DFT results

alpha-gallium(III) nitride, substitutional sodium impurity at the gallium site, charge 0, spin 1, about Cs symmetry, nucleus: Ga with 4 N at 1.87 to 1.98 Å, 3.96 Å from the atom with the most spin
functional: hybrid DFT (HSE06)
remark: the isotropic part lacks core polarization
smallest-magnitude principal value of the ⁶⁹Ga hyperfine tensor: -6.58 MHz
⁶⁹Ga principal hyperfine coupling constant (second largest in magnitude): -6.99 MHz
principal value of A(⁶⁹Ga) with the greatest magnitude: -7.02 MHz